1. WNbS2Te2 (P3m1, #156), +0.8% [1-100] uniaxial strain: PBE+D3(BJ) mean transverse strain ε_trans -0.152 %
2. Ti2ZrCN2 (P3m1), +1% uniaxial strain along [1-100]: r²SCAN mean transverse strain ε_trans -0.219 %
3. GaInNAs (P3m1, #156), +1.2% [1-100] uniaxial strain: PBEsol mean transverse strain ε_trans -0.340 %
4. KCsNO8I (I-4m2, #119), +1.2% [110] uniaxial strain: PBE mean transverse strain ε_trans -0.443 %
5. GaInP2 (P3m1, #156), -1% [0001] uniaxial strain: PBEsol mean transverse strain ε_trans 0.218 %
6. Al2Ga4P3Sb3 (P-4m2, #115), -1.2% [110] uniaxial strain: PBE mean transverse strain ε_trans 0.373 %
7. AlInSc2N4 (R-3m, #166), +1% [0001] uniaxial strain: PBEsol mean transverse strain ε_trans -0.184 %
8. K2NiF4-type ZrSr2O4, -2.4% [001] uniaxial strain: PBEsol mean transverse strain ε_trans 0.609 %
9. SnVSe4 (P-3m1, #164), +1% [11-20] uniaxial strain: PBE+D3(BJ) mean transverse strain ε_trans -0.324 %
10. Al4IrPt3 (R3, #146), -1% [0001] uniaxial strain: PBEsol mean transverse strain ε_trans 0.353 %
11. Ta2WRu (P4/mmm), -1.5% uniaxial strain along [110]: PBEsol mean transverse strain ε_trans 0.516 %
12. VTiO4 (P-421m, #113), -1% [110] uniaxial strain: PBEsol mean transverse strain ε_trans 0.182 %